{"formula": "Cu₂O(100) with a bridging OH density of 5.6 nm⁻², as a model of the native oxide on Cu", "case": "reaction O-H* + MoCl5 → O-MoCl4* + HCl at a full inhibitor layer of bis(dimethylamino)dimethylsilane (bound by SiMe2(NMe2)2 + H* → SiC4H12N* + C2H7N; 1.4 per nm²), less one molecule per cell,, A = 1.43 nm², P = 10 Pa", "xc": "transition-state theory on optB88-vdW//r²SCAN+rVV10", "remark": "not checked against measurements; with estimated vibrations", "Arrhenius activation energy of the reaction from the adsorbed state (400 °C) [eV]": 0.53, "log10 of the rate constant of the reaction from the adsorbed state in s⁻¹ (400 °C)": 9.2, "log10 of the reverse rate constant in s⁻¹ (400 °C)": 9.7, "log10 of the reaction probability per collision (400 °C)": 0.0}
{"formula": "La₂B₃Br", "sg": "P6̄m2", "case": "cell and coordinates from the r²SCAN meta-GGA", "xc": "HSE06", "mean Fermi velocity [×10⁵ m/s]": 3.10}
{"formula": "wurtzite-type ZnO with beryllium substituted on 41.7% of the cation sites", "case": "zero external stress, single Zn₂₈Be₂₀O₄₈ SQS cell, concerted ferroelectric switching via layered hexagonal geometry", "xc": "PBEsol", "remark": "not checked against measurements", "switching barrier [meV per formula unit]": 221.5, "energy of the reversed state relative to the start, with the dopants left in place [meV per formula unit]": 0.9, "spontaneous polarization (half the charge switched along c) [μC/cm²]": 99.8}
{"formula": "amorphous ternary oxide containing indium and zinc in a mole ratio of 1 to 3", "case": "Zn atom (bonded to 4 O at 1.94 to 2.03 Å), undefected host, quenched structure no. 3", "xc": "r2SCAN", "remark": "such values missed their lab check; a learned potential made the glass", "quadrupole coupling C_Q of ⁶⁷Zn [MHz]": 34.5, "field-gradient asymmetry η": 0.37}
{"formula": "niobium trialuminide", "sg": "I4/mmm", "case": "(001) facet, D022 structure, 17.1 Å slab, relaxed in the 1×1 cell, cut between atomic planes 2.14 Å apart, with Al outermost on one side and Nb and Al on the other", "xc": "r2SCAN", "remark": "may depend on the slab's thickness", "work function (on the side cut with Al outermost) [eV]": 4.3, "work function (on the side cut with Nb and Al outermost) [eV]": 4.5}
{"formula": "amorphous InGaZnO4", "case": "O atom (neighbours Ga at 1.86 Å (which has 4 O), Zn at 1.91 Å (4 O), Zn at 1.97 Å (4 O); 2.43 Å from the defect) at interstitial H (charge 0; as H on metal; nearest metals Zn at 1.8 Å, Zn at 2.7 Å, Ga at 3.0 Å, Ga at 3.3 Å and Ga at 3.3 Å)", "xc": "r2SCAN", "remark": "a learned potential made the glass; this form is never the stable one in HSE06", "isotropic ¹⁷O hyperfine coupling [MHz]": -53.9, "principal ¹⁷O hyperfine value (smallest in size) [MHz]": -34.9, "principal ¹⁷O hyperfine value (middle in size) [MHz]": -35.5, "principal ¹⁷O hyperfine value (largest in size) [MHz]": -91.3}
{"formula": "amorphous Al₂SiO₅ with one added La atom", "case": "q = +3, EF = Eg/2 above the VBM, average of the lowest-energy sites of all cells", "xc": "r²SCAN+rVV10 on r²SCAN geometries", "remark": "not checked against measurements; a learned potential made the glass", "solution energy (against bulk La) [eV]": -4.22, "solution energy (against a free La atom) [eV]": -8.44}
{"formula": "clean Ru(0001) surface", "case": "F atom (bonded to C; F-C 1.38 Å; one of 2 alike) of intact adsorbed hexafluorobutadiene, coverage = 0.99/nm2", "xc": "RPBE ΔSCF on r²SCAN+rVV10 geometries", "remark": "its lab check passed, but had no case like this", "core-level F 1s binding energy (from the Fermi level, calibrated to one measured line) [eV]": 685.04}
{"formula": "wurtzite zinc(II) oxide", "sg": "P6₃mc", "case": "C_O, charge -1, spin 1/2, about C1 symmetry, nucleus: O with 4 Zn at 1.96 to 2.04 Å, 3.19 Å from the atom with the most spin", "xc": "HSE06", "net p spin on the atom (in its PAW sphere) [electrons]": 0.029}
{"formula": "P21/c monoclinic Hf₀.₅Zr₀.₅O₂ with cation-site Gd (6.25%) and anion-site F (3.12%)", "case": "fully relaxed, single Hf₁₅Zr₁₅Gd₂O₆₂F₂ SQS", "xc": "r2SCAN", "remark": "not checked against measurements", "energy relative to the polar Pca21 phase [meV per formula unit]": -45.7}
{"formula": "clean TiN(100)", "case": "reaction [C4H9S]* + Mo(NtBu)2(NMe2)2 → NMe2* + [C4H9S]Mo(NtBu)2(NMe2) (Mo(NtBu)2(NMe2)2 = bis(tert-butylimido)bis(dimethylamido)molybdenum) at a full inhibitor layer of butanethiol (bound by BuSH → C4H9S* + ½ H2; 5.6 per nm²), less one molecule per cell,, A = 1.78 nm², P = 10 Pa", "xc": "transition-state theory on r²SCAN+rVV10", "remark": "not checked against measurements; from a constrained structure, not a true saddle; its electronic state is in doubt; the reference layer relaxed to a lower form; with estimated vibrations", "log10 of the prefactor of the reaction from the adsorbed state in s⁻¹ (250 °C)": 8.6, "log10 of the rate constant of the reaction from the adsorbed state in s⁻¹ (250 °C)": -46.0}
{"formula": "gaseous Co(OAc)2⁺", "case": "triplet, cation of: bis(acetato)cobalt", "xc": "ωB97M-V//ωB97X-D3(BJ)", "electronic energy of the quintet relative to the triplet [eV]": 0.57}
{"formula": "product adduct of W(NH₂)Cl₄ and SiCl(NH₂)₃ resulting from the gas-phase reaction between WCl₅ and Si(NH₂)₄", "case": "doublet; second reactant: a molecular model of an amino group; surface modeled: silicon nitride", "xc": "ωB97X-D3(BJ)", "entropy at 298 K and 1 bar relative to the separated reactants [J/(mol K)]": -171.2, "W-N distance (additional bond between the two reactants) [Å]": 2.27, "W-N Mayer bond order (additional bond between the two reactants)": 0.48, "total Hirshfeld charge on the first reactant's atoms [e]": -0.32, "net spin population on the first reactant's atoms": 0.99}
{"formula": "amorphous InGaZnO_x (In/Ga/Zn molar ratio 2/3/1)", "case": "In atom (with a share of the trapped electrons; neighbours O at 2.12, 2.15, 2.23 and 2.42 Å; nearest metal In at 2.95 Å; 1.82 Å from the defect) at an O vacancy holding one H (charge -1; as H on metal; the missing O was bonded to 2 In, 1 Ga and 1 Zn; nearest metals In at 1.5 Å, In at 1.8 Å, In at 2.6 Å, In at 2.8 Å and Ga at 3.4 Å)", "xc": "HSE06 on r²SCAN geometries", "remark": "such values missed their lab check, which had only other elements; a learned potential made the glass; metals trap two of the electrons, and in HSE06 such forms are almost never as stable as charge +1", "quadrupole coupling C_Q of ¹¹⁵In [MHz]": 246, "field-gradient asymmetry η": 0.62}
{"formula": "intact Si–Si bond close to the SiO₂/Si(001) interface", "case": "0.2 Å into the amorphous SiO2 from interface 2, total charge 0, reaction: Si-Si + NH3 → Si-NH2 + H-Si", "xc": "HISS", "remark": "one path at one site in one model; the bonds that change differ from those named; not checked against measurements", "energy of the initial state relative to the neutral site alone and NH3 in the gas [eV]": -0.08, "energy of the transition state relative to the neutral site alone and NH3 in the gas [eV]": 3.24, "energy of the final state relative to the neutral site alone and NH3 in the gas [eV]": 2.15}
{"formula": "K single atom on pristine 1T-phase ZrS₂ monolayer, free-standing", "xc": "HSE06+rVV10 on r²SCAN+rVV10 geometries", "remark": "the same calculation in r2SCAN+rVV10 missed its lab check", "binding energy (at its deepest site, against the free atom, positive if bound) [eV]": 2.84}
{"formula": "the gas-phase dissociative electron attachment e⁻ + α-terpinene → C7H9 (SMILES CC1=CC=[C]CC1) + iPr⁻", "case": "parent molecule: 1-isopropyl-4-methyl-1,3-cyclohexadiene", "xc": "r²SCAN-D4//ωB97X-D3(BJ)", "remark": "not checked against measurements", "thermochemical threshold energy at 0 K [eV]": 4.24}
{"formula": "*SiCl₂(CH₃)₂ → *SiCl(CH₃)₂ + *Cl over Ni(111)", "xc": "harmonic transition-state theory on RPBE//rev-vdW-DF2", "remark": "further bonds break past the saddle; the reactant is unbound in this method, so this means little", "log10 of the forward rate constant in s⁻¹ (200 °C)": 2.0, "log10 of the forward rate constant in s⁻¹ (300 °C)": 3.8, "log10 of the forward rate constant in s⁻¹ (400 °C)": 5.0}
{"formula": "gaseous dicobalt hexacarbonyl tert-butylacetylene (CCTBA)", "case": "C atom (bonded to 3 H and C; one of 3 alike), isolated molecule", "xc": "HSE06 ΔSCF on r²SCAN+rVV10 geometries", "core-level C 1s binding energy (from the vacuum level, calibrated to one measured line) [eV]": 290.46, "core-level C 1s binding-energy shift (relative to C bonded to 4 H in gaseous CH4) [eV]": -0.38}
{"formula": "anatase titania", "case": "Coᵢ", "xc": "r²SCAN with HSE06 band edges", "remark": "a lower state may be missing; less sure for a partly filled d or f shell; an unsure finite-size correction; the host's gap is unsure", "transition level above valence band (+5/+4) [eV]": 0.52, "transition level below conduction band (+5/+4) [eV]": 3.11}
{"formula": "gas-phase dissociation iPr → CH3CH + CH3", "case": "parent molecule: isopropyl radical", "xc": "B2GP-PLYP-D3(BJ)//ωB97X-D3(BJ)", "remark": "not checked against measurements; a ground state's spin is unsure", "bond dissociation energy at 0 K [eV]": 4.13}
{"formula": "interstitial molecular H₂ in amorphous In-Ga-Zn-O with In:Ga:Zn of 10:1:1", "case": "mean over positions adjacent to cavities, electron chemical potential at the CBM, measured from H₂ gas", "xc": "HSE06 (relaxed in HSE06)", "remark": "a learned potential made the glass; not checked against measurements", "formation energy (charge 0, where H2 stays whole) [eV]": 0.28}
{"formula": "densified non-crystalline SiO₂", "case": "reaction Si-O + H2O → Si-OH + H-O of one molecule with one Si-O bond, site selected as typical, Si–O distance 1.61 Å, first shell of 4 O for the attacked Si and 2 Si for the leaving O, Si–O–Si = 143°", "xc": "r²SCAN on r²SCAN+rVV10 geometries", "remark": "barely checked against measurements; the glass is a bond-switching model; other bonds change too; probably about 0.2 eV too low, to judge by coupled cluster on molecules; includes the molecule's move from another atom, where it may react more easily", "activation barrier (from the molecule's lowest state beside the bond) [eV]": 1.24}
{"formula": "Ge-Ge scission by H2O(l) (Ge model cluster: Ge(GeH₃)₂(OH)-GeH₃)", "case": "in neat water with 3 additional explicit waters, direct route without adduct formation", "xc": "PBE0-D3(BJ)/SMD//B3LYP-D4", "remark": "this method missed its lab check; in ωB97M-V/SMD it lies below a neighboring minimum, so is no barrier from that side", "Gibbs energy of the second transition state relative to the separated reactants (H transfer, 25 °C) [kJ/mol]": 117.9}